{"formula": "KHoW2O8", "sg": "C2/c", "xc": "HSE06", "remark": "4f levels left out", "theoretical Eg (direct) [eV]": 5.17, "theoretical Eg (with SOC) [eV]": 5.10, "theoretical direct band gap with SOC [eV]": 5.12}
{"formula": "SrAu3Ge2", "sg": "C2/m, no. 12", "xc": "r2SCAN", "formation energy from the elements [eV/atom]": -0.40}
{"formula": "La3ScSn12", "sg": "P4/mmm, no. 123", "xc": "r2SCAN", "bulk modulus [GPa]": 60}
{"formula": "HfAg2Zn3", "sg": "P6/mmm, no. 191", "xc": "r2SCAN", "interband contribution to ε2 at 0.5 eV": 61, "interband contribution to ε2 at 0.75 eV": 67, "interband contribution to ε2 at 1 eV": 40, "interband contribution to ε2 at 1.25 eV": 27, "interband contribution to ε2 at 1.5 eV": 24, "interband contribution to ε2 at 2 eV": 17}
{"formula": "C4H10Cl2N10Zn", "sg": "C2/c, no. 15", "xc": "r²SCAN+rVV10", "electric field gradient Vzz at Zn [×10²¹ V/m²]": -4.31, "EFG asymmetry (Zn)": 0.65, "size of the Zn NMR quadrupolar coupling CQ [MHz]": 12.7, "highest zero-field quadrupole resonance frequency of the Zn nuclei [MHz]": 3.56, "electric field gradient Vzz at Cl [×10²¹ V/m²]": 9.57, "EFG asymmetry (Cl)": 0.05}
{"formula": "LaMg2SnN", "sg": "P4/mmm, no. 123", "xc": "r2SCAN", "La 5d PDOS at EF (states/eV/La atom)": 0.044, "La 4f PDOS at EF (states/eV/La atom)": 0.031, "Sn 5s PDOS at EF (states/eV/Sn atom)": 0.004, "Sn 5p PDOS at EF (states/eV/Sn atom)": 0.12, "N 2p PDOS at EF (states/eV/N atom)": 0.010}
{"formula": "CuHgSCl", "sg": "Pbam, no. 55", "xc": "r²SCAN+rVV10", "ΔE(VB1–VB2) [eV]": 0.00}
{"formula": "Sn3(P2O7)2", "sg": "P-1", "xc": "r²SCAN+rVV10", "mean atoms-in-molecules (AIM) charge on Sn [e]": 1.97, "mean atoms-in-molecules (AIM) charge on P [e]": 3.90, "mean atoms-in-molecules (AIM) charge on O [e]": -1.54}
{"formula": "Pr5Si2O8(SeO3)3F", "sg": "P-1, no. 2", "xc": "r²SCAN shifted to the HSE06 gap", "RI at 589 nm (vibration direction 45° from a)": 1.87, "RI at 589 nm (vibration direction 54° from a)": 1.89, "refractive index n for 589 nm light polarised at 30° to the c axis": 1.91}
{"formula": "MgIr2Sn", "sg": "Fm-3m", "xc": "r2SCAN", "interband contribution to ε2 at 3 eV": 11, "interband contribution to ε2 at 5 eV": 6.2}
{"formula": "Ti4MoC4N", "sg": "R-3m", "xc": "r2SCAN", "bulk modulus [GPa]": 289}
{"formula": "Sr4ScIn5", "sg": "P4/mmm", "xc": "r2SCAN", "interband contribution to ε2 at 3 eV": 7.5, "interband contribution to ε2 at 5 eV": 4.6}